Simulation summary

Nb8Ru in I4/mmm by DFT-PBEsol => density of states within about 0.2 eV of the Fermi energy 0.929 states/eV per atom
Nb5RuGe2 in P-4m2 by OFR2 => density of states within about 0.2 eV of the Fermi energy 0.467 states/eV per atom
MnAuF6 in R-3 by DFT (r2SCAN) => density of states within about 0.2 eV of the Fermi energy 0.414 states/eV per atom, spin polarization near the Fermi level -100 %, maximum site-projected spin moment 2.782 μ_B
CoB in I4_1/amd, -0.5% (001) biaxial strain by DFT (r2SCAN) (remark: doubtful: the average over energy may be far from the value at the Fermi level itself, and can even change the other way) => density of states within about 0.2 eV of the Fermi energy 0.631 states/eV per atom
RuCo8 in I4/mmm by DFT (LDA) => density of states within about 0.2 eV of the Fermi energy 1.720 states/eV per atom, spin polarization near the Fermi level -12.59 %, maximum site-projected spin moment 1.398 μ_B
Hf2TiN in Cmmm by optB88-vdW => density of states within about 0.2 eV of the Fermi energy 0.662 states/eV per atom, average Fermi velocity 3.048 10⁵ m/s
In3N2As in I-4m2 by DFT-PBEsol => density of states within about 0.2 eV of the Fermi energy 0.180 states/eV per atom
TiMoTaC3 in P3m1, -3% uniaxial strain along [0001] by hybrid DFT (HSE06) => density of states within about 0.2 eV of the Fermi energy 0.258 states/eV per atom
AuGaSeTe in P-6m2, keeping the InGaSeTe lattice by BEEF-vdW => density of states within about 0.2 eV of the Fermi energy 0.380 states/eV per atom
MoCu3 in P6_3/mmc by DFT-PBEsol => density of states within about 0.2 eV of the Fermi energy 0.802 states/eV per atom, energy relative to the Pmmn phase 3.60 meV/atom
MoIrCo6 in P4/mmm by DFT (LDA) (remark: doubtful: the smearing may have much effect on the result) => density of states within about 0.2 eV of the Fermi energy 1.544 states/eV per atom, spin polarization near the Fermi level 14.98 %, maximum site-projected spin moment 0.799 μ_B
Cu6GaSb in Pmm2, pressure: 15 GPa by DFT (LDA) => density of states within about 0.2 eV of the Fermi energy 0.250 states/eV per atom